Simulation summary

At the HSE06 level, the (001) surface of rock-salt BaO (space group Fm-3m) (8.4 Å film) shows an electron affinity of 0.9 eV. Measurements on BaO (Fm-3m) find an electron affinity of 1 eV. At the LDA level, a sheet of monoclinic W3S5Te (space group Cm) (1 layer) (remark: doubtful) shows an electron affinity of 3.3 eV. According to HSE06@PBE, a (0001) film of Si3N4 (about 7 Å thick, with As for the outermost N) has an electron affinity of 3.9 eV. According to PBE, a (11-20)-oriented surface of rhombohedral In3Ga2As3Sb2 (space group R3m) (8.8 Å film) has an electron affinity of 4.0 eV. According to PBEsol, a (010)-oriented surface of monoclinic CaC2-II (8.2 Å film) has an electron affinity of 3.4 eV. According to HSE06@PBE, a (010)-oriented surface of monoclinic Al2GeSiO7 (space group Cm) (7.8 Å film) has an electron affinity of 4.0 eV. According to vdW-DF2, a sheet of rhombohedral GeBi2Te4 (space group R3m) (1 layer) (remark: doubtful) has an electron affinity of 4.4 eV. At the PBEsol level, a sheet of monoclinic WMo2S6 (space group Cm) (2 layers) (remark: doubtful) shows an electron affinity of 4.2 eV.